Simulation summary

Calculations on the etch step *PtF4 + *F → PtF5(g) (the Pt is an adatom, and takes F from the terrace) on Pt(111) with 8.4 F per nm² on its terrace (1.07 nm² cell) with r2SCAN+rVV10 (remark: not checked against measurements; the open-shell product is less sure) yield a desorption energy of the gaseous product (from its lowest adsorbed form found) of 3.26 eV.
With PBE0-D3(BJ)//ωB97X-D3(BJ), we obtain for the gas-phase dissociative electron attachment e⁻ + SeMe(vinyl) → SeMe⁻ + C2H3 (remark: not checked against measurements) a thermochemical threshold energy at 0 K of 1.47 eV.
Calculations on the reaction MoF6* + Si* → MoF5* + SiF* on Si-terminated tetragonal MoSi2(112) precovered with 16.9 Si per nm² (1.24 nm² cell) with harmonic transition-state theory on RPBE//rev-vdW-DF2 (remark: the layer rearranges into a lower form than its reference; the surface itself rearranges; the layer has a lower arrangement that the search missed; the path may rise further; only an estimate, as no saddle converged; may be too fast, as any rise to the separated fragments isn't counted) yield a log10 of the forward rate constant in s⁻¹ (200 °C, per site at unit coverages) of -2.6, a log10 of the forward rate constant in s⁻¹ (300 °C, per site at unit coverages) of 0.1 and a log10 of the forward rate constant in s⁻¹ (400 °C, per site at unit coverages) of 2.0.
With GGA-PBEsol, we obtain for Ni2 P4 Sr1 in Fddd (structure optimized with r2SCAN, axes chosen so that c > b > a) a mean Fermi velocity of 4.14 ×10⁵ m/s.
Calculations on a surface Al atom (bonded to 4 N, and to Ga of the adsorbate; 1.0 Å below the adsorbate-free surface's top heavy atom) beside reacted GaMe3 (split into CH3Ga (on Al and N) and 2 × CH3 (on Al)) on clean (10-10)-oriented AlN surface (surface coverage 1.08 nm⁻²) with PBEsol ΔSCF on r2SCAN+rVV10 geometries (remark: its lab check passed, but had no case like this; its calibration, in a metal, may not carry over; other products may be lower) yield a core-level Al 2p3/2 binding energy (from the vacuum level of the adsorbate-free surface, calibrated to one measured line) of 77.48 eV.
With r2SCAN+rVV10, we obtain for the reaction Ru(EtCp)(NC4H4) → C11H12NRu* + H* (by C-H scission; Ru(EtCp)(NC4H4) = (ethylcyclopentadienyl)(pyrrolyl)ruthenium) on bare Mo(110) slab (1.12 nm² supercell) a C-H distance at the transition state (a bond that the reaction breaks) of 1.52 Å, a lower bound on the transition state's imaginary frequency of 995 cm-1 and a zero-point correction to the transition-state energy (relative to the separated reactants) of -0.31 eV.
With DFT-LDA, we obtain for Mg-doped wurtzite ZnS with Mg on 8.33% of cation sites (unstressed single-domain crystal, disorder represented by a single Zn44Mg4S48 quasirandom cell) (remark: not checked against measurements) a piezoelectric constant e33 of 0.24 C/m², a piezoelectric constant e31 of -0.18 C/m², a piezoelectric constant e15 of -0.12 C/m² and a piezoelectric constant e31,f of a clamped film of -0.26 C/m².
Calculations on the removal of one chlorine atom from an isolated TaCl5(OH2) molecule to leave TaCl4(OH2) with PBE0-D3(BJ)//ωB97X-D3(BJ) (remark: not checked against measurements) yield a bond dissociation energy at 0 K of 3.67 eV.